First-principles data

Task: estimate the r2SCAN+rVV10 result for Sn$_2$Ge$_3$Se$_6$ in No. 5.
Answer: density of states N(E) averaged over approximately E$_F$ ± 0.4 eV 0.303 states/eV per atom

Task: estimate the BEEF-vdW result for Al$_3$SbTe$_2$ in No. 12.
Answer: density of states N(E) averaged over approximately E$_F$ ± 0.4 eV 0.298 states/eV per atom

Q: What does SCAN+rVV10 give for CrTiC in No. 129?
A: The density of states N(E) averaged over approximately E$_F$ ± 0.4 eV is 0.313 states/eV per atom.

Task: estimate the r2SCAN result for In$_3$Al$_3$P$_5$Bi in No. 156.
Answer: density of states N(E) averaged over approximately E$_F$ ± 0.4 eV 0.131 states/eV per atom

Q: What does LAK give for HfZrNbN3 in P63mc?
A: The density of states N(E) averaged over approximately E$_F$ ± 0.4 eV is 0.200 states/eV per atom.

Task: estimate the PBEsol result for 1T-PdSe$_2$ in No. 164.
Answer: density of states N(E) averaged over approximately E$_F$ ± 0.4 eV 0.396 states/eV per atom and max. Γ phonon freq. (computed cell) 227.6 1/cm

Q: What does HSE03+SOC give for Al3BP3Sb in Pmm2 (on the lattice of Al3BP3As)?
A: The density of states N(E) averaged over approximately E$_F$ ± 0.4 eV is 0.054 states/eV per atom.

Task: estimate the PBEsol result for Sn$_2$Au$_3$AgPd$_6$ in No. 8.
Answer: density of states N(E) averaged over approximately E$_F$ ± 0.4 eV 0.318 states/eV per atom, Hill shear modulus 49.13 GPa, isotropic Young's modulus in the Voigt–Reuss–Hill (VRH) scheme 134.3 GPa, max. Γ phonon freq. (computed cell) 195.6 1/cm, mixing energy relative to Pd$_3$Ag$_2$Sn and Pd$_3$Au$_2$Sn in the Cmmm structure -3.857 meV/atom and Poisson's ratio ν$_H$ in the Hill approximation 0.367

Task: estimate the r2SCAN+rVV10 result for Zn$_2$TiZr$_3$N$_2$ in No. 6.
Answer: density of states N(E) averaged over approximately E$_F$ ± 0.4 eV 0.427 states/eV per atom and mixing energy relative to Ti$_2$ZnN and Zr$_2$ZnN in the R-3m structure 10.96 meV/atom

Q: What does optPBE-vdW give for Ni$_3$Pt$_6$CoFe$_2$ in No. 12?
A: The density of states N(E) averaged over approximately E$_F$ ± 0.4 eV is 1.130 states/eV per atom, the spin polarisation of the electronic states near the Fermi level is -53.61 %, the maximum site-projected spin moment is 3.111 μB and the mixing energy relative to FePt$_2$Ni and CoPt$_2$Ni in the P4/mmm structure is 3.699 meV/atom.

Q: What does TASK give for NbCa$_2$O$_3$ in No. 12 (remark: doubtful: a missing or small moment may come from starting with too little spin, or none)?
A: The density of states N(E) averaged over approximately E$_F$ ± 0.4 eV is 0.235 states/eV per atom.

Q: What does TM give for Sn$_2$Al$_2$SeS$_3$ in No. 42?
A: The density of states N(E) averaged over approximately E$_F$ ± 0.4 eV is 0.280 states/eV per atom and the mixing energy relative to AlSnS$_2$ and AlSnSe$_2$ in the I4/mcm structure is -2.070 meV/atom.

Task: estimate the r2SCAN+rVV10 result for Y2Sc2As3S in Cmmm.
Answer: density of states N(E) averaged over approximately E$_F$ ± 0.4 eV 0.259 states/eV per atom

Q: What does v2-sregTM give for Ti$_4$HfS$_4$Se$_6$ in No. 156 (ε = -3.6% along [1-100], all other strain components zero)?
A: The density of states N(E) averaged over approximately E$_F$ ± 0.4 eV is 0.297 states/eV per atom.

Task: estimate the HSE06 result for Ni$_4$PtFe in No. 10.
Answer: density of states N(E) averaged over approximately E$_F$ ± 0.4 eV 0.322 states/eV per atom, spin polarisation of the electronic states near the Fermi level -40.28 % and maximum site-projected spin moment 3.581 μB

Q: What does HSE06 give for Pd$_3$V in No. 69?
A: The density of states N(E) averaged over approximately E$_F$ ± 0.4 eV is 0.408 states/eV per atom, the spin polarisation of the electronic states near the Fermi level is 4.82 % and the maximum site-projected spin moment is 2.317 μB.